Calculated properties

| Compound | Symmetry | System | Functional | Remark | Ideal work of separation to form two surfaces relaxed with (1×1) periodicity [J m⁻²] | Rigid W_sep (both faces together, unrelaxed) [J m⁻²] | Maximum traction under rigid separation (estimated at the r2SCAN peak-traction opening) [GPa] |
|---|---|---|---|---|---|---|---|
| InP (indium phosphide) | #216 | brittle cleavage parallel to the (110) crystallographic plane, separated between two adjacent mixed In–P layers, originally 2.09 Å apart | PBEsol on rescaled r2SCAN geometries | not checked against measurements | 1.386 | 2.20 | 14.3 |